{"formula": "CaPrNiAlO6", "sg": "R3, rhombohedral", "xc": "r2SCAN", "compression modulus [GPa]": 198}
{"formula": "KTeO3", "sg": "Fm-3m", "xc": "r2SCAN", "compression modulus [GPa]": 148}
{"formula": "CaZnSnP2", "sg": "P63mc, hexagonal", "xc": "r2SCAN+rVV10", "compression modulus [GPa]": 62}
{"formula": "La5CuBi3", "sg": "P63/mcm, hexagonal", "xc": "PBEsol", "compression modulus [GPa]": 58}